With RPBE//rev-vdW-DF2, we obtain for the reaction Al(CH3)2ClI* → Al(CH3)2I* + Cl* on Al-terminated D023-ZrAl3(110) an E$_{TS}$ − E$_{IS}$, with the adsorbed reactant as initial state of 0.61 eV.
With r2SCAN+rVV10, we obtain for Ca single atom + V_S(top) in free-standing GaS monolayer (transition-state structure for through-plane migration across the sheet) a z (mid-plane of the sheet = 0) of 0.57 angstrom, a Bader effective charge of Ca, positive for electron loss of 1.37 e, a Ca magnetic moment (Hirshfeld) of 0.00 μ_B, a total magnetic moment of 0.0 μ_B, a closest Ca–S distance of 2.66 angstrom and a closest Ca–Ga distance of 2.76 angstrom.
With r2SCAN+rVV10, we obtain for an adjacent Nb-on-W and Cl-on-S substitution pair in suspended monolayer 2H-WS$_{2}$ (remark: such values missed their lab check) a (0/-) acceptor level above the valence band of 2.27 eV, a (0/-) acceptor level below the conduction band of -0.29 eV and a (0/-1) charge transition level relative to the vacuum level of -3.68 eV.
With HISS, we obtain for O-site C in ordered Hf$_{0.5}$Zr$_{0.5}$O$_{2}$ [Pc, No. 7] (on the O sublattice with 2 Hf and 2 Zr neighbours, average bond length 2.19 Å, total magnetization 0 μB for q = +4 and 1 μB for q = +3, in a metastable structure at q = +4) (remark: it has rearranged away from the named sites; the host also self-traps holes; such values missed their lab check) a PL band width W(0 K) for hole capture by the +3 state of 0.60 eV.
Calculations on reacted Br2 (split into 2 × Br (on Ti)) on bare TiN(100) (coverage 0.86 per nm²) with r2SCAN on r2SCAN+rVV10 geometries (remark: other products may be lower) yield a work function after adsorption of 4.56 eV.
With r2SCAN+rVV10, we obtain for one Kr atom in amorphous InGaZnO4 (at one cell's bottleneck, in a ring of 3 In, 3 Zn and 6 O atoms, centred 2.04 Å from the nearest atom of the undisturbed glass, closest contact Kr to O 2.64 Å) (remark: a learned potential made the glass; bonds of the glass change; a lower path may be missing) a diffusion jump length λ of 2.4 angstrom, a largest net host-atom displacement for the hop across the barrier of 1.8 angstrom, a single-hop migration barrier from the shallower site (coarser settings) of 0.05 eV and a barrier height of that single hop above the lower of its two minima, at coarser numerical settings of 1.95 eV.
With DD-PBE0, we obtain for substitutional F on the O site in amorphous Ga-Zn-O (Ga:Zn = 1:2) (remark: a learned potential made the glass; not checked against measurements) a standard deviation over sites of the Fermi level, counted upwards from the conduction band minimum, at which the ion takes two electrons and parts into a neutral O vacancy and a distant ion (charge +1) of 0.25 eV.
With DFT (r2SCAN), we obtain for Zn- and W-codoped o-ZrO$_{2}$ (Pca2₁), Zn at 3.12% and W at 3.12% of the cation sublattice (no applied stress, Zr$_{30}$ZnWO$_{64}$ quasirandom supercell (one configuration), homogeneous reversal via polar-spacer layer interchange) (remark: not checked against measurements; another path to the same state is lower) a polarization switching barrier of 55.7 meV per formula unit.
With hybrid DFT (HSE06), we obtain for Si-site Ir in beta-silicon carbide (3C polytype, charge 0, spin 1/2, about Cs symmetry, nucleus: C with 4 Si at 1.88 to 1.89 Å, 4.77 Å from the atom with the most spin, mean of 2 alike, the 2nd highest in isotropic coupling's size of 4 such) (remark: probably depends on the cell's size) a ¹³C hyperfine tensor eigenvalue with the smallest absolute value of 13.2 MHz, an intermediate-magnitude principal value of the ¹³C hyperfine tensor of 13.3 MHz, a ¹³C hyperfine principal value A$_{zz}$ (largest in magnitude) of 15.9 MHz and a core-polarization correction to the ¹³C Fermi-contact hyperfine coupling of -0.53 MHz.
Calculations on CNH* → NH* + C* on Si/Ti-terminated Ti$_{5}$Si$_{3}$(0001) with harmonic transition-state theory on optB88-vdW//rev-vdW-DF2 (remark: the same calculation in rev-vdW-DF2 missed its lab check on barriers; the program warned about an electronic state; an adsorbed atom has sunk below the surface; no saddle was found on the path) yield a common logarithm of the rate constant of the back reaction in s⁻¹ per site, at 300 °C and unit coverages of -16.8.
Calculations on an O atom (neighbours In at 2.15 Å (which has 6 O), In at 2.20 Å (5 O), In at 2.25 Å (6 O), In at 2.28 Å (6 O)) in In$_{2}$O$_{3}$ (amorphous) (melt-quench model no. 6, without defects) with r2SCAN ΔSCF (remark: not checked against measurements; a learned potential made the glass) yield an O 1s core-level binding energy shift relative to the O average in the defect-free film of 0.10 eV.
Calculations on the reaction O-H* + O-Al(iBu)2* → (O)2Al(iBu)* + isobutane (later ligand exchange; following O-H* + Al(iBu)3 → O-Al(iBu)2* + isobutane; the grafted Al is bonded to one O and one OH of the surface) on hydroxylated Al$_{2}$O$_{3}$(0001) of the α phase, with 15.3 bridging OH groups per nm² (cell area 1.37 nm²) with RPBE//r2SCAN+rVV10 (remark: not checked against measurements) yield a reaction energy ΔE with the products at infinite separation of -0.78 eV, a ΔE$_{rxn}$ to the separated products at the best site found of -2.33 eV, a reaction energy excluding product desorption of -0.61 eV and a desorption energy of the gaseous byproduct of -0.18 eV.
With PBEsol (partly with r2SCAN force constants) + T-matrix and Boltzmann transport, we obtain for P in an interstitial position in cubic boron arsenide (+1 charge state, 1 × 10²⁰ defects per cm³, excluding phonon scattering by free carriers) (remark: the same calculation in r2SCAN missed its lab check on dopants that give free carriers; from a small supercell, whose images affect the defect strongly) a lattice thermal conductivity κ$_{L}$ at 200 K of 92.7 W/m-K, a lattice thermal conductivity κ$_{L}$ at 400 K of 75.4 W/m-K and a lattice thermal conductivity κ$_{L}$ at 600 K of 65.4 W/m-K.
With ωB97X-D3(BJ), we obtain for the transition state of the gas-phase protolysis RhF6 + (CH3)3CNH2 → Rh((CH3)3CNH)F5 + HF (quartet path) a bond-breaking Rh···F distance of 2.75 angstrom, a Rh–F Mayer BO (bond being broken) of 0.16, a bond-breaking H···N distance of 1.61 angstrom, a H–N Mayer BO (bond being broken) of 0.12, an incipient Rh–N bond distance of 2.75 angstrom and a forming-bond Rh-N Mayer BO of 0.19.
Calculations on Mo in an interstitial position in ordered In$_{0.5}$Al$_{0.5}$P [P$\bar{4}$m2, No. 115] with hybrid DFT (HSE06) (remark: a lower state may be missing; this method missed its lab check on levels) yield a PL band width W(300 K) for hole capture by the 0 state of 0.24 eV.
With PBE0-D3(BJ)//ωB97X-D3(BJ), we obtain for the gas-phase dissociative ionization e⁻ + SbCl3(PMe3) → SbCl3 + PMe3⁺ + 2 e⁻ (remark: not checked against measurements) an E$_{th}$ (thermochemical, 0 K) of 8.39 eV.